formula; space group; case; measured; theory; remark; ionization energy [eV]
BiSbS₃; Pnma; 2D sheet, 2 monolayers; -; RPBE+D3; -; 5.29
Al₄GeO₈(0 0 1) surface; C2/m; 15.2 Å thick film; -; HSE06@PBE; -; 7.89
PbSnSTe(112̄0) surface; R3m; 8.6 Å thick film; -; PBEsol; -; 4.53
KCaCO₃F; -; thin film exposing the (112̄0) face, approx. thickness 8 Å, Se instead of the outermost O; -; HSE06; -; 5.70
GeO₂ (germanium dioxide); -; thin film exposing the (001) face, ~7 Å thick; -; PBEsol; -; 7.10
InAlS3; Cm; sheet, 3 layers; -; PBE+D3(BJ); doubtful; 6.51
Sb₂SeTe₂; R3m; 2D sheet, 1-layer-thick film; -; r²SCAN+D4; doubtful; 5.56
Rb2SnO2; P212121; (100) surface, 8.8 Å film; -; PBE; -; 2.59
ZnSiS₃(0 1 0) surface; Cc; 22.2 Å thick film; -; PBEsol; -; 5.99
ZrSSe; P3m1; 2D sheet, 3 monolayers; -; vdW-DF-C09; doubtful; 5.52
HfSn2Se6; C2/m; sheet, 2 layers; -; optB88-vdW; -; 6.12
Ta₂O₅ (tantalum pentoxide); Pmmn; (0 1 0)-oriented surface, 13.0 Å thick film; -; PBEsol; -; 5.64
ordered Ga₀.₅Al₀.₅N(112̄0) surface; P3m1; 6.3 Å thick film; -; PBE; -; 5.85
SnO2; P3121; (0001) surface, 10.4 Å film; SnO2 (P42/mnm): ionisation energy 8.6 eV; HSE06; -; 8.52
ordered BiSbS₁.₅Te₁.₅; -; neutral tellurium vacancy (site 1 of 3) in a sheet, calculated in a cell of 20 atoms; -; HSE06@PBE; doubtful; 5.79
Ge5SSe2Te2; Cm; (010) surface, 8.0 Å film; -; revTPSS; -; 4.74
InGa₂P₃(1 1 0) surface; Cmc2₁; 3.9 Å thick film; -; LDA; -; 5.87
In₂Te₂S(0 1 0) surface; Cm; 6.4 Å thick film; -; PBE; -; 5.33
AlBNP(112̄0) surface; P3m1; 11.1 Å thick film; -; r2SCAN; -; 5.09
BN (boron nitride); Fmm2; 2D sheet, 3 monolayers; -; rev-vdW-DF2; -; 5.88
3C-SiC; F-43m; (110) surface, 9.2 Å film, hydrogen-capped; -; rSCAN; -; 5.35
hexagonal lithium peroxide(112̄0) surface; P6₃/mmc; 6.3 Å thick film; -; PW91; -; 4.39
As₂S₃ (arsenic trisulfide); P1̄; 2D sheet, 2 monolayers; -; HSE06@PBE; -; 6.12
GaS (gallium(II) sulfide); R3̄m; 2D sheet, 3 monolayers; GaS (P63/mmc): ionisation energy 6.5 eV; PBE+D3(BJ); -; 5.74